r2SCAN+rVV10 gives EtOH adsorbed on bare amorphous HfO2 (coverage 0.84 per nm², intact) (remark: one small patch, and a learned potential made the glass; at best metastable, as a reacted form is lower in r2SCAN+rVV10) a min. d(O–Hf), adsorbate O to surface Hf of 2.14 Å, a shortest hydrogen bond (O-H···O), adsorbate H to acceptor of 1.38 Å, a largest change in O–H bond distance upon adsorption of 0.121 Å and a largest change in C–O bond distance upon adsorption of 0.019 Å.